Calculated properties

4H-carborundum, Ir_Si, 4H polytype, charge -2, spin 3/2, on the hexagonal site of Si, about C3v symmetry, nucleus: C with 3 Si at 1.82 to 1.83 Å and 1 Ir at 2.08 Å, 2.08 Å from the atom with the most spin by hybrid DFT (HSE06) => A_iso(¹³C) 3.60 MHz, ¹³C anisotropic hyperfine parameter b (A∥ = a + 2b) 2.60 MHz, net spin within the atom's Voronoi cell 0.148 electrons, atomic s spin population ρs (PAW sphere) 0.003 electrons, integrated p spin density inside the atomic PAW sphere 0.044 electrons
C (Fd-3m), Mg on C's site next to Si on C's site, charge -1, spin 1/2, about Cs symmetry, nucleus: C with 4 C at 1.52 to 1.55 Å, 4.33 Å from the atom with the most spin by hybrid DFT (HSE06) => A_iso(¹³C) 18.3 MHz, ¹³C anisotropic hyperfine parameter b (A∥ = a + 2b) 1.15 MHz, net spin within the atom's Voronoi cell 0.012 electrons, atomic s spin population ρs (PAW sphere) 0.002 electrons, integrated p spin density inside the atomic PAW sphere 0.004 electrons